{"compound": "tetragonal LaAu4Ga3", "space_group": "P4/mmm", "method": "HSE06 hybrid DFT", "density of electronic states g(E) within roughly 0.2 eV on either side of the Fermi level [states/eV per atom]": 0.414}
{"compound": "rhombohedral HfTi2Cr2N5", "space_group": "R3m", "system": "ε_biax = +0.8% in the (0001) plane", "method": "HSE06 hybrid DFT", "density of electronic states g(E) within roughly 0.2 eV on either side of the Fermi level [states/eV per atom]": 0.162, "spin polarisation in the vicinity of the Fermi level [%]": -14.82, "largest single-site spin moment (m_max) [μB]": 2.597, "elastic strain energy [meV per atom]": 2.278, "half-trace of the in-plane stress tensor (compression negative) [GPa]": 4.654}
{"compound": "tetragonal Ta3Cr4", "space_group": "I4/mmm", "method": "r2SCAN meta-GGA", "density of electronic states g(E) within roughly 0.2 eV on either side of the Fermi level [states/eV per atom]": 0.800, "VRH shear modulus G [GPa]": 72.04, "E_VRH [GPa]": 196.2, "C11 [GPa]": 406.6, "C12 [GPa]": 147.4, "C13 [GPa]": 155.0}
{"compound": "Ni2PtAl3", "space_group": "P3m1", "system": "+0.5% biaxial strain in the (10-10) plane", "method": "DFT-LDA", "density of electronic states g(E) within roughly 0.2 eV on either side of the Fermi level [states/eV per atom]": 0.504}
{"compound": "tetragonal Rb2TlScCl6", "space_group": "P4/mmm", "system": "cell parameters taken from Cs2TlScCl6", "method": "DFT (PBEsol)", "density of electronic states g(E) within roughly 0.2 eV on either side of the Fermi level [states/eV per atom]": 0.152}
{"compound": "tetragonal Ti5Se4", "space_group": "I4/m", "system": "at 7.5 GPa", "method": "SOGGA", "density of electronic states g(E) within roughly 0.2 eV on either side of the Fermi level [states/eV per atom]": 0.636}
{"compound": "orthorhombic MnFePdNi5", "space_group": "Amm2", "method": "v2-sregTM", "density of electronic states g(E) within roughly 0.2 eV on either side of the Fermi level [states/eV per atom]": 0.588, "spin polarisation in the vicinity of the Fermi level [%]": -47.36, "largest single-site spin moment (m_max) [μB]": 3.521}
{"compound": "V3Cu", "space_group": "Pm-3m", "system": "on the lattice of V3Au", "method": "LAK", "density of electronic states g(E) within roughly 0.2 eV on either side of the Fermi level [states/eV per atom]": 1.675, "average electron speed at the Fermi level [10⁵ m/s]": 2.080}
{"compound": "monoclinic VNi2Te6", "space_group": "C2/m", "system": "at 6 GPa", "method": "rVV10", "density of electronic states g(E) within roughly 0.2 eV on either side of the Fermi level [states/eV per atom]": 0.684, "spin polarisation in the vicinity of the Fermi level [%]": 20.43, "largest single-site spin moment (m_max) [μB]": 1.450}
{"compound": "trigonal V2S3Se", "space_group": "P3m1", "system": "cell parameters taken from Cr2S3Se", "method": "r2SCAN+rVV10", "density of electronic states g(E) within roughly 0.2 eV on either side of the Fermi level [states/eV per atom]": 0.181, "spin polarisation in the vicinity of the Fermi level [%]": -37.08, "largest single-site spin moment (m_max) [μB]": 0.927}
{"compound": "tetragonal NbAgGe2", "space_group": "P4/nmm", "method": "AM05", "density of electronic states g(E) within roughly 0.2 eV on either side of the Fermi level [states/eV per atom]": 0.334}
{"compound": "Mo4IrCoSi2", "space_group": "P-4m2", "method": "DFT-LDA", "density of electronic states g(E) within roughly 0.2 eV on either side of the Fermi level [states/eV per atom]": 0.813, "spin polarisation in the vicinity of the Fermi level [%]": 14.67, "largest single-site spin moment (m_max) [μB]": 0.475, "MAE per atom (> 0 for easy axis) [meV per atom]": 0.039, "K_MCA (> 0 for an easy axis) [MJ/m³]": 0.466, "orbital moment m_orb of the most strongly magnetic element [μB]": 0.010}